Simulation summary

According to HSE06-D3(BJ)//r²SCAN+rVV10, the reaction ZrCl4 → ZrCl3* + Cl* (dissociative adsorption) on bare Si(100) surface, p(2×2) buckled-dimer reconstruction (1.18 nm² surface cell) (remark: r2SCAN+rVV10 missed its lab check on barriers; a higher saddle may lie on the way; the saddle covers only a later part of the step; the saddle covers only part of the step) has an Ea,rev of 0.06 eV.